Computed values

LDA run on Ga6InN4Sb3 (No. 8) finished: DOS within ~0.4 eV of EF = 0.229 states/eV per atom
r2SCAN run on Al2Ni2PtCoMn2 (No. 115), neutral aluminum on the platinum site, simulation box of 32 atoms finished: DOS within ~0.4 eV of EF = 0.383 states/eV per atom, spin polarisation in the vicinity of the Fermi level = -2.09 %, total magnetic moment per cell = 36.9 Bohr magnetons, maximum local spin moment = 3.575 Bohr magnetons
HISS run on Al2Zn9Y3 (No. 12), neutral zinc monovacancy (8-fold site), simulation box of 28 atoms finished: DOS within ~0.4 eV of EF = 0.393 states/eV per atom
r²SCAN-L run on Sc4SiAsS2 (P2/m), P substituting for As, 1 in 4 finished: DOS within ~0.4 eV of EF = 0.287 states/eV per atom
PBEsol run on Mo3WAu8 (Imm2) finished: DOS within ~0.4 eV of EF = 0.802 states/eV per atom, alloy formation enthalpy from the Cmcm parent compounds MoAu2 and WAu2 = -1.589 meV atom⁻¹
PBEsol run on SnYLa2 (No. 123) finished: DOS within ~0.4 eV of EF = 1.187 states/eV per atom
SG4 run on TiMo2RuN4 (P-3m1) finished: DOS within ~0.4 eV of EF = 0.635 states/eV per atom
PBEsol run on ZnPd4Sr2Si3 (No. 115), substitutional bismuth impurity at the silicon site (4-fold site), substituted fraction x = 1/12 finished: DOS within ~0.4 eV of EF = 0.497 states/eV per atom
r²SCAN-L run on HfTiN (P3m1), C substituting for N, 1 in 9 finished: DOS within ~0.4 eV of EF = 0.738 states/eV per atom
HSE06 run on AuNi5Te8 (I-4m2), Zn substituting for Ni (4-fold site), 1 in 10 finished: DOS within ~0.4 eV of EF = 0.483 states/eV per atom
PBEsol run on Nb2TaTiN4 (No. 99), neutral titanium monovacancy, simulation box of 32 atoms finished: DOS within ~0.4 eV of EF = 0.402 states/eV per atom
LAK run on Ti8CN3 (No. 115), substitutional sulfur impurity at the nitrogen site (site 1 of 2), substituted fraction x = 1/6 finished: DOS within ~0.4 eV of EF = 0.488 states/eV per atom
MS0 run on GaNiIrMg (No. 216), substitutional calcium impurity at the magnesium site, 25% Ca substitution finished: DOS within ~0.4 eV of EF = 0.408 states/eV per atom
PBEsol run on Pt2Y3Si3 (No. 63) finished: DOS within ~0.4 eV of EF = 0.431 states/eV per atom, shear modulus (VRH average) = 69.47 GPa, polycrystalline Young's modulus (Hill) = 175.1 GPa, VRH Poisson's ratio = 0.260, longitudinal wave speed cL in a polycrystal = 5.150 km s⁻¹, transverse sound velocity vt of the polycrystalline aggregate = 2.931 km s⁻¹
LDA run on In4Hf3 (No. 127), substitutional niobium impurity at the hafnium site (10-fold site), substituted fraction x = 1/12 finished: DOS within ~0.4 eV of EF = 0.748 states/eV per atom
TM run on Zn4ScLa (No. 216), substitutional titanium impurity at the scandium site, substituted fraction x = 1/4 finished: DOS within ~0.4 eV of EF = 0.684 states/eV per atom, spin polarisation in the vicinity of the Fermi level = 11.02 %, total magnetic moment per cell = 2.015 Bohr magnetons, maximum local spin moment = 1.133 Bohr magnetons